First-principles data

hydroxylated α-cristobalite SiO$_2$(101) (4.9 OH/nm², single silanols), etch step (*O)2(*S)SiF + HF(g) + HF(g) → (*O)2SiF2 + *SH + HF(g) (HF breaking the Si-S back bond, with a second HF as the proton's relay; S in place of one of the site's O neighbours), cell area 1.63 nm² by r²SCAN+rVV10 (remark: not checked against measurements) -> co-adsorption energy of both molecules before reaction (negative if bound) -1.15 eV, reaction energy (from the separated reactants to the separated products) -0.20 eV, reaction energy (from the separated reactants to the adsorbed products, before desorption) -0.51 eV, desorption energy of the gaseous product 0.31 eV